First-principles data

Compound; Case; Theory; Remark; Log10 of the equilibrium fractional coverage by the intact molecule, ignoring reactions (250 °C)
a-SiO2 slab with 4.1 surface OH per nm²; "(2,4-dimethylpentadienyl)(ethylcyclopentadienyl)ruthenium adsorbed on a full inhibitor layer of butylphosphonic acid (bound by BuPO3H2 + OH* → PC4H10O3* + H2O; 3.4 per nm²), 1.45 nm² cell, gas at 10 Pa"; transition-state theory on optB88-vdW//r2SCAN+rVV10; "not checked against measurements; one patch of a glass that a learned potential made; the slab has a lower form; with estimated vibrations"; -5.5